compound	symmetry	case	theory	remark	total magnetic moment per cell [Bohr magnetons]	maximum local spin moment [Bohr magnetons]
KEuPdO3	C2/m	Hf substituting for Eu, 1 in 6	PBEsol	-	31	6.191
Rh2O3(II)-type alumina	-	Pd at the Al position, sublattice concentration 1/16	PBEsol	-	1	0.524
cubic CaLu2O4	Fd-3m	neutral Ca-on-Lu antisite, 28-atom simulation cell	r2SCAN	-	1	0.087
wurtzite ZnO	P63mc	Nb substituting for Zn, 1 in 18	PBEsol	doubtful: the moment doesn't fit the electron count, so bands are partly filled on this k-mesh	1.442	0.944
rhombohedral sodium hexafluorogallate	R-3	neutral vacancy on the Na sublattice (site 1 of 2), 30-atom simulation cell	r2SCAN	-	1	0.114
c-Zr3N4	I-43d	Mn substituting for Zr, 1 in 12	rSCAN	doubtful: the moment doesn't fit the electron count, so bands are partly filled on this k-mesh	3.824	3.644
BiSb3Se4Te2	-	P at the Te position (next to 1 Bi and 5 Sb) in a sheet, sublattice concentration 1/4	r2SCAN	doubtful	0.333	0.053
rhombohedral Sr2CuO2At	R-3m	Cd at the Cu position, sublattice concentration 1/4	r²SCAN+rVV10	-	1	0.176
orthorhombic AgGaPtO4	Imma	Mn at the Ag position, sublattice concentration 1/4	PBEsol	doubtful: the moment doesn't fit the electron count, so bands are partly filled on this k-mesh	4.258	4.048
FeIn2O4	I41/amd	neutral In-on-Fe antisite, 28-atom cell	HSE06	-	11.91	3.525
MgAc2NiO6	Fm-3m	N substituting for O, 1 in 24	revTPSS	-	1	0.501
rhombohedral Cd2Zn5S7	R3m	neutral H interstitial, 42-atom simulation cell	PBEsol	doubtful: the moment doesn't fit the electron count, so bands are partly filled on this k-mesh	0.875	0.130
InGa7Se6S2	P3m1	Pb substituting for In, 1 in 4	rVV10	doubtful: the moment doesn't fit the electron count, so bands are partly filled on this k-mesh	0.556	0.098
tetragonal vanadium nitride	I4_1md	Mn at the vanadium position, sublattice concentration 1/18	PBEsol	doubtful: the moment doesn't fit the electron count, so bands are partly filled on this k-mesh	1.766	1.088
triclinic Al7P4As3	P1	neutral vacancy on the P sublattice (site 2 of 2), 28-atom simulation cell	SCAN+rVV10	-	1	0.048
cubic lanthanum stannate	Fd-3m	H at the O position (next to 4 La), sublattice concentration 1/28	PBEsol	doubtful	0.213	0.012